DFT results

ωB97X-D3(BJ) predicts that gaseous RhHCp(SH) has an electric dipole moment of 3.86 D.
HSE06 gives Cl on O's site in cubic Y2O3 (space group Ia-3) (charge 0, spin 1/2, about C1 symmetry, nucleus: Y with 6 O at 2.27 to 2.34 Å, 3.62 Å from the atom with the most spin) (remark: hardly checked against measurements for such a metal; the orbital term is left out, and may be large; the isotropic part lacks core polarization) a ⁸⁹Y principal hyperfine coupling constant (smallest in magnitude) of -21.6 MHz, an yttrium-89 principal hyperfine coupling of intermediate magnitude of -21.7 MHz and a ⁸⁹Y hyperfine A-tensor eigenvalue of largest magnitude of -25.8 MHz.
TASK predicts that oxygen vacancy (V_O) in the vicinity of the Si2N2O/Si(001) interface (a-Si2N2O side, 1.8 Å from interface 2, site with 2 Si nearest neighbors) (remark: one site in one model; the defect moves or rebonds away from this site; its rebonding leaves an atom further out short of a bond; the same calculation in HSE06 missed its lab check) has a defect effective U parameter centered on charge state +1 of 1.76 eV.
RPBE on rescaled r²SCAN geometries gives a self-supporting film (orientation (110), thickness 1.44 nm) of RuSi (space group Pm-3m) (number of atomic layers N = 7) (remark: this method missed its lab check on elements' work functions) a WF of 4.80 eV.
PBEsol ΔSCF on r²SCAN+rVV10 geometries predicts that an I atom (in I2Si; bonded to Si, and to Ta of the surface; one of 2 alike) of reacted SiI4 (split into I2Si (on Ta) and 2 × I (on Ta)) on bare cubic TaN(100), distorted (coverage 0.65 per nm²) (remark: its lab check passed, but had no case like this; the thin slab distorts; the surface is metastable, as it has a lower form; the slab is probably too thin, so it may be 0.4 eV off; other products may be lower) has an I 3d5/2 BE (vs. EF, one-point calibration to experiment) of 619.71 eV.
harmonic transition-state theory on RPBE//rev-vdW-DF2 predicts that H loss from Si2H6* to give SiH3SiH2* and H* on the Si-terminated (10-12) facet of TaSi2 already carrying 7.9 Br adatoms per nm² (cell cross-section 1.53 nm^2) (remark: the surface itself rearranges; it may split as it lands; the layer has a lower arrangement that the search missed; the saddle has no imaginary mode on a rigid slab; the layer rearranges into a higher form than its reference, and a lower one may exist; may include a further rebuilding of the surface; DFT didn't follow the whole path; the reactant is unbound in this method, so this means little) has a log₁₀ of the forward rate constant kf (s⁻¹) at 200 °C of -10.4, a log₁₀ of the forward rate constant kf (s⁻¹) at 300 °C of -6.8 and a log₁₀ of the forward rate constant kf (s⁻¹) at 400 °C of -4.3.
HSE06 gives the K_Al defect in InAl7N8 (space group Cm) (chemically ordered alloy, 2a site, 4 N neighbors, mean bond length 1.91 Å, elemental reservoirs) (remark: a lower state may be missing; not checked against measurements) a formation energy (EF = Eg/2) of 7.78 eV, a favored charge state for the Fermi level at the gap center of -2 e, an energy of formation for net charge +1 with the electron chemical potential at the VBM of 8.15 eV, an energy of formation for net charge 0 with the electron chemical potential at the VBM of 9.02 eV, an energy of formation for net charge -1 with the electron chemical potential at the VBM of 10.38 eV and an energy of formation for net charge -2 with the electron chemical potential at the VBM of 12.32 eV.
HSE06 on r²SCAN+rVV10 geometries predicts that zinc blende ZnS with Cd on 16.7% of the cation sites (stress-free, one quasi-random Zn40Cd8S48 cell) (remark: not checked against measurements) has a valence band edge relative to the wurtzite VBM, with levels aligned at the anions of -0.02 eV and a CBM relative to wurtzite CBM (aligned at the anions) of -0.08 eV.
one-shot HSE06 on r²SCAN+rVV10 orbitals and geometries predicts that a free-standing (001) slab of monoclinic (P21/c) ZrO2 with 6 cation layers (bare 2×1 supercell of 54 Å² with 1 Sn substituting for Zr, dopants in the surface cation layer) (remark: not checked against measurements; the k-mesh can miss a band edge) has an ionization potential (IP) at the face nearest the dopants of 9.06 eV, an energy from the valence band maximum to the vacuum level at the far face of 8.79 eV, an EEA at the dopant-side face of 4.26 eV, an electron affinity (EA) at the face farther from the dopants of 3.99 eV and a calculated band-gap energy (counting any surface states) of 4.80 eV.
PBEsol predicts that halite-structure MgO with 2 Al at Mg sites plus 1 Mg vacancy, 16 formula units per cell (lowest-energy configuration found, zero stress, space group I4/mmm, pseudocubic axes with a ≤ b ≤ c) (remark: not checked against measurements) has a cell length a of 4.177 Å, a unit cell parameter b of 4.181 Å, a cell parameter along the c axis of 4.181 Å and a Vf.u. of 18.25 Å³.
HISS gives the arsenic vacancy near the interface between Al2O3 and In-terminated InAs(001) (8.2 Å into the InAs from interface 2, the lower cation-terminated (001) face of InAs against Al2O3, at a site bonded to 4 In) (remark: one site in one model; one charge is only metastable; the same calculation in HSE06 missed its lab check) a (+2/+1) charge transition level above the VBM of InAs of -0.09 eV, a (+1/0) charge transition level above the VBM of InAs of 0.94 eV, a (+1/-1) charge transition level above the VBM of InAs of 0.85 eV and a (0/-1) charge transition level above the VBM of InAs of 0.76 eV.
r²SCAN+rVV10 gives an O atom (in C4H10AlO; bonded to C and Al, and to Al of the surface) of the adsorbed product of the step AlMe2(OiPr) → AlMe(OiPr)* + Me* on bare (111)-oriented aluminum surface (areal coverage of 0.91 per square nanometer) (remark: the product may have lower forms) a bond distance R(O–C) of 1.46 Å, a bond distance R(O–Al) of 1.83 Å, an O–Al(surf) bond length of 1.89 Å and a z coordinate relative to the highest non-hydrogen atom of the slab without adsorbate of 2.1 Å.
transition-state theory on RPBE//r²SCAN+rVV10 gives the etch step *GaCl2 + HCl(g) → *GaCl2-Cl + H (on 1 As), where Cl is shared with Ga (HCl splitting its H-Cl bond; once the site has reacted with 2 HCl) on pristine GaAs(110) (supercell cross-section 1.35 nm²) (remark: not checked against measurements; the molecule first splits at other atoms) a log base 10 of the number of barrier crossings per second per open site from the gas at 25 °C and 1 Torr of -5.0, a log base 10 of the number of barrier crossings per second per open site from the gas at 250 °C and 1 Torr of -1.8, a log base 10 of the number of barrier crossings per second per open site from the gas at 600 °C and 1 Torr of 0.1, a lg k, k in s⁻¹, from an intermediate at 25 °C of -1.8, a lg k, k in s⁻¹, from an intermediate at 250 °C of 4.5 and a lg k, k in s⁻¹, from an intermediate at 600 °C of 7.9.
r²SCAN molecular dynamics gives one impact of a neutral 25 eV Kr atom on Mo(110), with half a layer of O in threefold hollows (2×1) (incident along the normal, aimed at a point 0.1 Å from the highest Mo atom, on a line that passes 1.77 Å from O 1.1 Å above the top and 1.78 Å from O 1.1 Å above the top, slab at 0 K, depths below the host's highest atom, negative above it) (remark: one trajectory, not a mean) a projectile depth at 1.3 fs of -4.32 Å, a projectile depth at 9.8 fs of -3.67 Å, a projectile depth at 18.4 fs of -3.02 Å, a projectile depth at 27.3 fs of -2.37 Å, a projectile depth at 37.4 fs of -1.75 Å and a projectile depth at 40 fs of -1.64 Å.
harmonic transition-state theory on r²SCAN+rVV10//rev-vdW-DF2 gives splitting of BHOC(CH3)(CHC(CH3)(O))* on Rh(100) into co-product adsorbates acetylacetonate (acac*) and BH* (acac: acetylacetonate) (remark: the same calculation in rev-vdW-DF2 missed its lab check on barriers; a lower path, on which other bonds change too, may exist; the barrier may be far too high, as the path may not begin at the reactant's lowest pose; further bonds break past the saddle) a log10 kb (s⁻¹ per site, unit coverages) at 300 °C of 2.0.
DD-PBE0 on HSE06 geometries gives the V_O–V_O pair in theta-Al2O3 (charge -1, spin 1/2, on the O site with 3 Al at a mean 1.83 Å and the O site with 3 Al at a mean 1.79 Å, about C1 symmetry, nucleus: O with 4 Al at 1.84 to 2.00 Å, 4.42 Å from the atom with the most spin) an isotropic hyperfine interaction with the oxygen-17 nucleus of -42.7 MHz, an anisotropic part b of the ¹⁷O hyperfine interaction (A∥ = a_iso + 2b) of -3.49 MHz, an electric quadrupole interaction constant eQV_zz/h of O-17 of -0.54 MHz and a N↑ − N↓ in the atom's Voronoi cell of 0.029 electrons.